crystal; space group; case; method; remark; result
Sc2Ni3Cu3; R32; -; SCAN+rVV10; -; density of states within about 0.2 eV of the Fermi energy 0.552 states/eV per atom
MnCoZn2; P4/mmm; -; HSE; -; "density of states within about 0.2 eV of the Fermi energy 0.255 states/eV per atom; DOS spin polarization near EF -7.28 %; maximum local spin moment 4.102 μB"
P2Se; P-3m1; -; rev-vdW-DF2; -; density of states within about 0.2 eV of the Fermi energy 0.083 states/eV per atom
Ti5V2; R-3m; -; OFR2; -; density of states within about 0.2 eV of the Fermi energy 1.385 states/eV per atom
Ru3Pt2NiAl2; P4/mmm; +3.6% shear strain between [001] and [110]; WC; -; density of states within about 0.2 eV of the Fermi energy 0.954 states/eV per atom
PtAlIn; P4/nmm; uniaxial strain ∥ [100]: +2.25%; WC; -; density of states within about 0.2 eV of the Fermi energy 0.391 states/eV per atom
WSe2; P-3m1; at 8 GPa; r²SCAN; -; "density of states within about 0.2 eV of the Fermi energy 0.382 states/eV per atom; Fermi-surface average of vF 4.695 10⁵ m/s"
VSn; P6/mmm; +2% biaxial strain parallel to (10-10); TM; -; density of states within about 0.2 eV of the Fermi energy 0.859 states/eV per atom
CTe2; Cmce; at 3 GPa; PBEsol+D3; -; density of states within about 0.2 eV of the Fermi energy 0.117 states/eV per atom
La2Ni4GeSb3; P-4m2; -; revTPSS; doubtful; density of states within about 0.2 eV of the Fermi energy 0.477 states/eV per atom
Y2Ni3MnGe4; P-4m2; -2.4% biaxial strain parallel to (001); DFT-LDA; -; "density of states within about 0.2 eV of the Fermi energy 0.589 states/eV per atom; maximum local spin moment 2.365 μB"
Hf2B3C; Imm2; -; r²SCAN; -; density of states within about 0.2 eV of the Fermi energy 0.272 states/eV per atom